crystal & space group & system & theory & remark & result \\
\hline
24R-carborundum & - & Cl-on-C substitution (ClC) (site 3 of 8), 12.5% Cl doping & SG4 & - & calculated gap between the highest occupied and lowest unoccupied levels 0.000 eV \\
In8Te2Se3S3 & #6 & neutral antisite In on the Te sublattice (InTe) (site 2 of 2), periodic cell with 32 atoms & rVV10 & - & calculated gap between the highest occupied and lowest unoccupied levels 0.000 eV \\
Ge3SSeTe & Cm & neutral Ge interstitial, 24-atom cell & r²SCAN & - & calculated gap between the highest occupied and lowest unoccupied levels 0.000 eV \\
MgPb2Sn2Se5 & Imm2 & - & rVV10 & - & calculated gap between the highest occupied and lowest unoccupied levels 0.065 eV \\
SnGe6 (tin germanide) & #2 & neutral antisite Ge on the Sn sublattice (GeSn), periodic cell with 28 atoms & WC & - & calculated gap between the highest occupied and lowest unoccupied levels 0.000 eV \\
SnGe11 & P31m & neutral Sn-on-Ge antisite (site 1 of 5), 36-atom cell & HSE06 & - & calculated gap between the highest occupied and lowest unoccupied levels 0.170 eV \\
Cd3ZnSn2O8 (cadmium zinc tin oxide) & #6 & neutral Sn vacancy (VSn) (site 2 of 2), periodic cell with 28 atoms & HSE06 & doubtful: the k-points may have missed a band edge, or a crossing of bands & calculated gap between the highest occupied and lowest unoccupied levels 0.000 eV \\
Sc2MnNiO6 (scandium manganese nickel oxide) & #14 & neutral Mn vacancy (VMn), periodic cell with 40 atoms & PBEsol & not the ground state & calculated gap between the highest occupied and lowest unoccupied levels 0.000 eV \\
γ-tellurium(IV) oxide & - & Br-on-O substitution (BrO) (next to 1 Te), site fraction 1/16 & PBEsol+SOC & - & calculated gap between the highest occupied and lowest unoccupied levels 0.428 eV \\
CrOCl (chromium(III) oxide chloride) & - & N-on-O substitution (NO) in a sheet, 25% N doping & r²SCAN & - & calculated gap between the highest occupied and lowest unoccupied levels 0.000 eV \\
Hf6In2S & Fm-3m & Zn substituting for In, 1 in 8 & HSE06 & - & calculated gap between the highest occupied and lowest unoccupied levels 0.000 eV \\
Cu2CdSnTe4 (copper cadmium tin telluride) & #121 & Ta-on-Cu substitution (TaCu), site fraction 1/8 & PBEsol & - & calculated gap between the highest occupied and lowest unoccupied levels 0.000 eV \\
Li6Nb2PO6 & P1 & close pair & HSE06 & - & calculated gap between the highest occupied and lowest unoccupied levels 1.476 eV \\
Cd3Hg5Te8 (cadmium mercury telluride) & #8 & Bi-on-Te substitution (BiTe) (site 6 of 8), site fraction 1/16 & r²SCAN & doubtful: the moment doesn't fit the electron count, so bands are partly filled on this k-mesh & calculated gap between the highest occupied and lowest unoccupied levels 0.000 eV \\
HgSnAs2 (mercury tin arsenide) & #122 & - & HSE06 & - & calculated gap between the highest occupied and lowest unoccupied levels 0.021 eV \\
Ga6Al2N3As5 & P1 & - & HISS & - & calculated gap between the highest occupied and lowest unoccupied levels 0.123 eV \\
Ga4Al2AsSb5 & #1 & neutral Sb vacancy (VSb) (site 5 of 5), periodic cell with 36 atoms & HSE06 & - & calculated gap between the highest occupied and lowest unoccupied levels 0.000 eV \\
SrSnS2 (strontium tin sulfide) & #26 & O-on-S substitution (OS) (next to 4 Sn and 2 Sr), site fraction 1/16 & r²SCAN & - & calculated gap between the highest occupied and lowest unoccupied levels 0.147 eV \\
In6PAs5 & #146 & O-on-As substitution (OAs) (site 2 of 3), site fraction 1/20 & MS-B86bl & - & calculated gap between the highest occupied and lowest unoccupied levels 0.000 eV \\
CdSnAs2 (cadmium tin diarsenide) & #115 & Se-on-As substitution (SeAs), site fraction 1/16 & LDA & - & calculated gap between the highest occupied and lowest unoccupied levels 0.000 eV \\
RbH4VO2F4 & #15 & neutral H vacancy (Vac_H) (site 2 of 2), periodic cell with 24 atoms & HSE06 & - & calculated gap between the highest occupied and lowest unoccupied levels 2.309 eV; net spin magnetic moment per cell 3 μ_B; maximum local spin moment 1.600 μ_B \\
KIO2F2 & Pca21 & Ir substituting for I, 1 in 4 & HSE06 & - & calculated gap between the highest occupied and lowest unoccupied levels 1.697 eV; net spin magnetic moment per cell 2 μ_B; maximum local spin moment 0.783 μ_B \\
AgAlSnSe4 & I-4 & As substituting for Se, 1 in 20 & LDA & - & calculated gap between the highest occupied and lowest unoccupied levels 0.323 eV \\
In7PAs4Sb2 & #1 & - & HSE06 & - & calculated gap between the highest occupied and lowest unoccupied levels 0.099 eV \\